Au5Sn4 (I4/m, No. 87), (001) surface plane, 8.1 Å film by HSE06 → WF 4.47 eV
CuPSe (Pnma, No. 62), (001) surface plane, 10.7 Å film by PBEsol → WF 5.10 eV
ZrNiGe (P4/nmm), (001) surface, 12.8 Å film by r2SCAN → WF 3.00 eV
Sc5GeS4, (110) slab, about 12 Å thick ({210} on the underlying cubic axes), with In for the outermost Sc by HSE06 → WF 4.29 eV
Sc3SiN, (100) slab, about 9 Å thick (on the ordered crystal's own axes), with In for the outermost Sc by HSE03+SOC → WF 3.87 eV
Mg4CuZn, (100) slab, about 13 Å thick, with Cd for the outermost Mg by PBEsol → WF 4.08 eV
Cu2InSeS2 (Cc, No. 9), (010) surface plane, 17.4 Å film by PBEsol → WF 5.51 eV
Ag2CrBr6 (R-3), sheet, 1 layer by MGGAC → WF 6.84 eV
YRhSb (F-43m, No. 216), (110) surface plane, 9.1 Å film by PBEsol → WF 3.55 eV
Au8CuIn2 (Immm, No. 71), (001) surface plane, 5.9 Å film by PBEsol (remark: doubtful) → WF 4.83 eV
AmCl3 (P63/m, No. 176), (10-10) surface plane, 12.7 Å film by PBEsol+SOC (remark: doubtful) → WF 6.25 eV
YScIrZn (F-43m, No. 216), (110) surface plane, 4.7 Å film by r2SCAN+SOC → WF 3.11 eV